Simulation summary

Compound & Space group & System & Functional & Remark & Formation energy [eV] \\
\hline
Cu2Ga2SeTe3 & C2 & neutral Se vacancy (V_Se), 32-atom cell, from the pure elements & r²SCAN+D3(BJ)-ATM+SOC & doubtful: it includes the strain energy of another functional's geometry & 3.0 \\
Cu3Na2P2Rb & R-3m & neutral P vacancy (V_P), 32-atom cell, from the pure elements & hybrid DFT (HSE06) & doubtful: it includes the strain energy of another functional's geometry & 3.3 \\
YSc2Rh3 & P4/mmm & neutral Rh vacancy (13-fold site), 24-atom cell, from the pure elements & optPBE-vdW & doubtful: it includes the strain energy of another functional's geometry & 2.1 \\
Cu2GaMg3Y3 & P31m & neutral Ga-on-Y antisite (Ga_Y), 27-atom cell, from the pure elements & SOGGA & doubtful: it includes the strain energy of another functional's geometry & 1.1 \\
CoPdSi & P4/nmm & neutral Si-on-Pd antisite, 24-atom cell, from the pure elements & DFT (PBEsol) & - & 1.1 \\
Al9MoNb2 & C2/m & neutral Mo-on-Al antisite (Mo_Al) (site 3 of 5), 36-atom cell, from the pure elements & DFT (r2SCAN) & - & 2.1 \\
Ba3Y2MoO9 & P-3m1 & neutral Ba vacancy (site 1 of 2), 30-atom cell, from the pure elements & DFT (PBEsol) & - & 8.6 \\
As2CuO2Y2Zn & P-4m2 & neutral Cu-on-Y antisite (Cu_Y), 32-atom cell, from the pure elements & PET-OMat-S (machine-learned potential) & - & 6.8 \\
AsGa2In2P3 & P1 & neutral Ga vacancy (V_Ga) (site 4 of 4), 32-atom cell, from the pure elements & DFT (PBEsol) & doubtful & 3.6 \\
Ca2Cu4LaSi4 & Immm & neutral Cu vacancy (V_Cu) (4-fold site), 33-atom cell, from the pure elements & DFT (LDA) & doubtful: it includes the strain energy of another functional's geometry & 1.3 \\
HfLaRh2 & P4/mmm & neutral Hf vacancy (V_Hf), 32-atom cell, from the pure elements & DFT (r2SCAN) & - & 3.7 \\
Cs2Sr2PAs & P4mm & neutral Cs vacancy (next to 1 P), 24-atom cell, from the pure elements & PET-OMat-S (machine-learned potential) & - & 1.2 \\
Cl3H2ILa2 & P3m1 & neutral native La interstitial (La_i), 32-atom cell, from the pure elements & rVV10 & doubtful: the cells may differ in a second way, such as a distortion that only some of them made, so their differences needn't come from the stated change & 1.4 \\
Ba3InO9Ti2 & P-3m1 & neutral B interstitial defect (B_i), 30-atom cell, from the pure elements & DFT (PBEsol) & - & -2.7 \\
AgCu2Pd3 & P-3m1 & neutral Pd-on-Ag antisite (Pd_Ag), 54-atom cell, from the pure elements & DFT (PBEsol) & - & -0.1 \\
Al3PAsSb & P1 & neutral P vacancy (site 1 of 2), 48-atom cell, from the pure elements & PET-OMat-S (machine-learned potential) & - & 3.8 \\
CaAu2Si2 & I4/mmm & neutral Au vacancy, 25-atom cell, from the pure elements & DFT (r2SCAN) & - & 0.9 \\
Ge3Hf5N & P6_3/mcm & neutral C interstitial defect (C_i), 36-atom cell, from the pure elements & hybrid DFT (HSE06) & doubtful: it includes the strain energy of another functional's geometry & 2.0 \\
Pt5Se8Te2 & P-3m1 & neutral Pt vacancy (V_Pt) (site 2 of 3), 45-atom cell, from the pure elements & HSE06+D3(BJ) & doubtful: it includes the strain energy of another functional's geometry & 2.8 \\
GaIn5P4Sb2 & Cm & neutral In vacancy (V_In) (site 1 of 5), 36-atom cell, from the pure elements & DFT (LDA) & doubtful: it includes the strain energy of another functional's geometry & 2.2 \\
Al4Co3Ni & P4/mmm & neutral O interstitial defect (O_i), 32-atom cell, from the pure elements & DFT (r2SCAN) & - & 0.0 \\
O5SbV & C2/c & neutral Cu interstitial defect (Cu_i), 28-atom cell, from the pure elements & r²SCAN+D3(BJ)-ATM & doubtful: it includes the strain energy of another functional's geometry & 0.5 \\
Al2C3Nb2Ti3 & R-3m & neutral Ti vacancy (V_Ti) (6-fold site), 40-atom cell, from the pure elements & PET-OMat-S (machine-learned potential) & - & 6.5 \\
Ge2NiSnSr & I4mm & neutral Sr vacancy (V_Sr), 25-atom cell, from the pure elements & DFT (r2SCAN) & - & 2.9 \\